* hexagonal La2O2S: r²SCAN compliances at 0 K (S11 + S12) 5.53 1/TPa, compliances at 0 K (S13) -2.36 1/TPa, compliances at 0 K (S33) 8.17 1/TPa
* Ba2MnUO6 (space group Fm-3m): HSE06 electronic permittivity 4.43, refractive index 2.10, birefringence 0.000, reflectance below the gap 0.127, electronic polarisability 19.4 Å³ per formula unit
* Ag2CdGeTeSe3 (space group Cm): r²SCAN + SOC (remark: The undoped crystal's own electrons and holes change the coefficient by 10 μV/K or more up to 10¹⁸ per cm³ at 300 K, up to 10¹⁹ at 600 K and up to 10²⁰ at 900 K, and the second set's often at heavier doping and lower temperature too. Those values, of which some even have their sign reversed, hang on the gap, and on giving electrons and holes the same relaxation time. r2SCAN usually makes a gap too narrow. HSE06 gives these bands a gap of 0.65 eV) undoped Seebeck coefficient (300 K) -189 μV/K, undoped Seebeck coefficient (600 K) -106 μV/K, undoped Seebeck coefficient (900 K) -82 μV/K
* Ca2LaTaO6 (space group Pc), at 300 K: r²SCAN lattice thermal conductivity within one 100 nm grain (a) 1.5 W/(m K), lattice thermal conductivity within one 100 nm grain (b) 1.4 W/(m K), lattice thermal conductivity within one 100 nm grain (c) 1.5 W/(m K)
* CaAsP (space group Pm), at 300 K: r²SCAN frequency below which heat is carried in 100 nm grains (50%) 82 cm-1, frequency below which heat is carried in 100 nm grains (90%) 170 cm-1
* RbCrSe2 (space group R3m), at 600 K: r²SCAN lattice thermal conductivity (a) 2.5 W/(m K), lattice thermal conductivity (b) 2.5 W/(m K), lattice thermal conductivity (c) 1.2 W/(m K)
* CrP3O9 (space group P2_1/c): r²SCAN+U rms displacement along one axis at 0 K (Cr) 0.037 Å, rms displacement along one axis at 0 K (P) 0.041 Å, rms displacement along one axis at 0 K (O) 0.060 Å
* LiAlSiO4·H2O (space group Pna2_1): HSE06 electronic permittivity 2.28, refractive index 1.51, birefringence 0.030, reflectance below the gap 0.041, electronic polarisability 7.55 Å³ per formula unit
* L12 VIr3: PBEsol + SOC plasma energy 5.2 eV, root mean square Fermi speed 0.53 ×10⁶ m/s, states of both spins at Fermi level 0.50 per eV per atom, electron phonon coupling lambda 0.28, transport electron phonon coupling 0.31, phonon energy below which half of the transport coupling lies 20 meV
* Be2SnSiP4 (space group I-4): r²SCAN vibrational free energy (50 K) 63 meV/atom, vibrational free energy (100 K) 62 meV/atom, vibrational free energy (200 K) 53 meV/atom, vibrational free energy (298 K) 37 meV/atom, vibrational free energy (600 K) -49 meV/atom, vibrational free energy (1000 K) -220 meV/atom
* B2SO6 (space group Ibam), at 600 K: r²SCAN lattice thermal conductivity 4.6 W/(m K), isotopically pure lattice thermal conductivity 4.6 W/(m K), lattice thermal conductivity in 100 nm grains 4.2 W/(m K), lattice thermal diffusivity 1.3 mm²/s, isochoric heat capacity 3.44 MJ/(m³ K), heat capacity weighted anharmonic linewidth percent of frequency 7.8
* orthorhombic MgGeN2: r²SCAN specific heat at 300 K 0.551 J/(g K)
* BaIn2Te4 (space group Cccm): r²SCAN+rVV10 and r²SCAN strongest infrared line 143 cm-1, strongest infrared line's intensity 316 km/mol, total infrared intensity 998 km/mol, highest polar longitudinal frequency 184 cm-1
* CaSnS3 (space group R-3): r²SCAN mean phonon frequency (Ca) 175 cm-1, mean phonon frequency (Sn) 134 cm-1, mean phonon frequency (S) 228 cm-1
* orthorhombic MgSnN2, conduction electrons: HSE06 + SOC Seebeck coefficient at 300 K (doping 1e+18 per cm³) -289 μV/K, Seebeck coefficient at 300 K (doping 1e+19 per cm³) -117 μV/K, Seebeck coefficient at 300 K (doping 1e+20 per cm³) -31 μV/K
* low-temperature La2WO6: r²SCAN electronic permittivity 4.71, ionic permittivity 30.3, refractive index 2.17, birefringence 0.009, reflectance below the gap 0.136, electronic polarisability 16.5 Å³ per formula unit
* Hf2N2Se (space group P63/mmc): r²SCAN highest mode slope 2.0 cm-1/GPa, highest mode Gruneisen parameter 0.53, least Gruneisen parameter of modes from 50 cm-1 0.53, bulk modulus 169 GPa
* AlN: r²SCAN largest shear thickness coupling k2 6.2 %, largest clamped film e31f 1.00 C/m², largest harvesting figure 11.7 GPa
* CdBr2 (space group R-3m): HSE06 electronic permittivity 3.77, refractive index 1.94, birefringence 0.151, reflectance below the gap 0.103, electronic polarisability 9.88 Å³ per formula unit
* CrP2O6 (space group C2/c): r²SCAN+U and HSE06 strongest infrared line 886 cm-1, strongest infrared line's intensity 1499 km/mol, total infrared intensity 6915 km/mol, highest polar longitudinal frequency 1340 cm-1
* PdSnSe3 (space group C2/m), at 300 K: r²SCAN+rVV10 lattice thermal conductivity 5.3 W/(m K), isotopically pure lattice thermal conductivity 5.6 W/(m K), lattice thermal conductivity in 100 nm grains 3.9 W/(m K), lattice thermal diffusivity 3.6 mm²/s, isochoric heat capacity 1.49 MJ/(m³ K), heat capacity weighted anharmonic linewidth percent of frequency 0.98
* BaCuP (space group P-6m2): r²SCAN mean phonon frequency 147 cm-1, Debye temperature of the mean phonon frequency 282 K, widest phonon gap 8 cm-1, zero point energy 27.3 meV/atom, isochoric specific heat at 298 K 0.307 J/(g K)
* CsK2Yb(PO4)2 (space group P-3m1): r²SCAN percent change of axes for 1 percent of volume (a) 0.13, percent change of axes for 1 percent of volume (c) 0.74
* KTlO2 (space group R-3m), at 300 K: r²SCAN frequency below which heat is carried (50%) 66 cm-1, frequency below which heat is carried (90%) 162 cm-1